DFT results

zero-bias MIM junction of FE Hf0.5Zr0.5O2(001) (Pca2_1) with Cu(111) on both sides, 8 cation planes thick, ordered alloy, fcc Cu strained to fit the film, abrupt single-domain model, polarization counted from cubic fluorite, at the interface that the polarization points toward by r2SCAN+rVV10 (remark: not checked against measurements; the film reconstructed here) => number of contacts per unit area between film Zr and electrode Cu atoms 15.1 per nm², shortest contact distance between film Zr and electrode Cu atoms 2.76 angstrom, average length of interfacial contacts between Zr atoms of the film and Cu atoms of the electrode 3.11 angstrom